HF-adsorbed aminated monoclinic HfO2(001) (7.6 HF/nm² on a surface with 3.8 bridging NH2/nm² and 3.8 bridging OH/nm²), A = 1.05 nm² per surface cell by r2SCAN+rVV10 (remark: a rebuilt layer, which a real surface needn't reach; the starting surface has a lower form) -> mean Bader charge before the modification (surface Hf bonded to 1 F of the added atoms) 2.70 e, mean Bader charge after the modification (surface Hf bonded to 1 F of the added atoms) 2.75 e, mean length of the intact back bonds to O before the modification (surface Hf bonded to 1 F of the added atoms) 2.155 Å, mean length of the intact back bonds to O after the modification (surface Hf bonded to 1 F of the added atoms) 2.119 Å